Computed values

At the ωB97M-V/SMD//B3LYP-D4 with no outer waters level, aqueous [P(OH)4]⁺ (tetrahedral, singlet) shows an IAO net charge q(P) of 2.37 e, a mean q_IAO per OH ligand of -0.34 e and an IAO charge on the most positive H of 0.471 e.